| Compound | System | Method | Remark | Initial-state chemical shift of the Ga 1s binding energy from its mean in the defect-free film [eV] | ΔEB(Ga 1s, initial state) with respect to the same site in the defect-free cell [eV] |
|---|---|---|---|---|---|
| amorphous mixed oxide of indium, gallium and zinc in the atomic proportions 1:3:2 | Ga atom (bonded to 4 O; 3.67 Å from the defect) at an O vacancy (charge 0; the missing O was bonded to 3 Ga; nearest metals Ga at 1.4 Å, Ga at 1.6 Å, Ga at 3.3 Å, Zn at 3.3 Å and Zn at 3.3 Å) | DFT-r2SCAN | not checked against measurements; a learned potential made the glass; with the core hole its sign may differ | -0.33 | 0.02 |